According to N12, LiNbOsSn (space group F4̄3m) has a C44 of 115.7 GPa, a polycrystalline Poisson's ratio ν (Hill average) of 0.287, a longitudinal acoustic velocity (polycrystalline average) of 5.275 km s⁻¹, a polycrystalline transverse sound velocity of 2.882 km s⁻¹ and a Debye temperature (elastic) of 384.2 K. According to r²SCAN, beta-dialuminium titanium pentaoxide (space group Cmcm) (+1.5% biaxial strain in the (100) plane) has a lowest optical-branch frequency at the BZ center (negative for an imaginary mode) of 130.4 cm⁻¹, a relative permittivity ε_r (electronic contribution, averaged over directions) of 3.859 and a n_avg (long-wavelength limit, mean over directions) of 1.964. Experimentally, unstrained Al2TiO5 (orthorhombic, Cmcm) has a refractive index of 1.98 (at 589 nm, least principal value). According to PBEsol+D3(BJ), Mg₂Cd₂SeTe₃ (space group Fmm2) (remark: doubtful: it includes the strain energy of another functional's geometry) has an enthalpy of formation of -0.57 eV per atom. At the PET-OMat-S (machine-learned potential) level, Hf₂Nb₂Zn (space group I4/mmm) shows a bulk elastic modulus of 123 GPa. At the PBEsol level, CsAg₂Bi (space group Pmmn) shows a V/N of 33.2 A^3/atom. At the PBEsol level, Cs3KH4 (space group Cmmm) (remark: doubtful) shows a harmonic mean of the directional hole effective masses of 0.649 mₑ. According to MACE-MPA-0 (machine-learned potential), In₂Al₅As₄Bi₃ (space group R3m) has a V/N of 28.7 A^3/atom. At the PBEsol level, Mg2SeTe (space group P3m1) (-1.5% biaxial strain in the (0001) plane, other dimensions held) shows a computed minimum direct band gap of 1.720 eV. At the optB88-vdW level, SnPbSeTe (space group Pmc2₁) (remark: doubtful: it includes the strain energy of another functional's geometry) shows an enthalpy of formation of -0.42 eV per atom. According to r²SCAN, ordered Mg₀.₇₅Hg₀.₂₅S (space group P4̄3m) (at 1 GPa) has a computed minimum direct band gap of 2.445 eV. According to rigid-ion Morse (force field), Li2O (space group Pnma) (-2.4% biaxial strain in the (001) plane) has a ΔE vs. the undeformed cell of 4.345 meV/atom and an average in-plane stress (tensile positive) of -3.947 GPa. At the PBEsol level, ScNi4Ga (space group F-43m) (remark: without LO-TO splitting) shows a highest optical phonon frequency at Γ of 391 cm⁻¹.